* Mn1 Si4 Ta1 (space group C2/m), (100) surface, 11.7 Å film: DFT-PBEsol WF 4.8 eV
* ordered Mo0.5W0.5Si2 (space group Cmmm), (100) surface, 6.8 Å film: DFT (LDA) WF 4.5 eV
* ordered W0.5Mo0.5S2 (space group R3m), vanadium replacing molybdenum, 1 in 4: PBE+D3(BJ) energy of substitution 0.0 eV
* fcc cobalt, (111) surface, 22.0 Å film: DFT-PBEsol density of electronic states g(E) within roughly 0.2 eV on either side of the Fermi level 1.083 states/eV per atom, spin polarization near the Fermi level -71.75 %, maximum site-projected spin moment 1.703 μ_B
* C1 Ta1 Ti1 (space group P3m1), (11-20) surface, 10.7 Å film: DFT (r2SCAN) calculated band gap 0.0 eV
* Ni1 Pd1 Se1 Te1 (space group P3m1), (11-20) surface, 5.9 Å film: DFT (LDA) WF 5.1 eV
* Mg2 S3 Sn1 (space group Immm), (010) surface, 11.0 Å film: DFT-PBEsol VBM depth below vacuum 4.5 eV
* C1 N5 Zr6 (space group C2/m), (100) surface, 9.8 Å film: SevenNet-0 (machine-learned potential) surface formation energy 2.0 J/m^2